Calculated properties

Crystal  Symmetry  Case  Method  Result
monoclinic C2Ge3PbSi14  Pm  biaxially strained by +2% in the (100) plane, cell otherwise fixed  r2SCAN  ΔE vs. the undeformed cell 10.93 meV per atom; average of the two in-plane principal stresses (tension taken as positive) 4.350 GPa
trigonal Hg5MgTe6  P3m1  +1.5% axial strain in the [11-20] direction  r2SCAN  ΔE vs. the undeformed cell 0.793 meV per atom; σ_uniaxial (tensile > 0) 0.511 GPa
orthorhombic Ni4Pd5  Immm  +2% axial strain in the [100] direction  SevenNet-0 (machine-learned potential)  ΔE vs. the undeformed cell 0.911 meV per atom; σ_uniaxial (tensile > 0) 0.741 GPa
orthorhombic Al5Ga3N8  C222  -1.5% axial strain in the [100] direction  r2SCAN  ΔE vs. the undeformed cell 3.327 meV per atom; σ_uniaxial (tensile > 0) -8.065 GPa